pristine molybdenum (110) substrate, surface Mo atom (bonded to 10 Mo, and to O and C of the adsorbate; level with the adsorbate-free surface's top heavy atom; one of 3 alike) beside intact adsorbed tricarbonyl(2,3-dimethylbutadiene)ruthenium, surface concentration Γ = 0.89 nm⁻² by RPBE ΔSCF on r2SCAN+rVV10 geometries (remark: its lab check passed, but had no case like this; at best metastable, as a reacted form is lower) → BE(Mo 3d5/2) relative to the Fermi edge with single-line experimental calibration 227.84 eV, molybdenum 3d5/2 core-electron binding energy shift (ΔCEBE) from the same level in the substrate -0.06 eV